monoclinic TiNb3Co4Si4 (space group Pm, no. 6) was studied in r²SCAN, where its mean distance from Nb to its 10 nearest neighbours equals 2.726 Å and its mean distance from Ti to its 10 nearest neighbours equals 2.707 Å.
Within r²SCAN, orthorhombic W4NbMoGe4Si8 (space group Amm2, no. 38) is found to have a mean distance from Nb to its 10 nearest neighbours of 2.662 Å.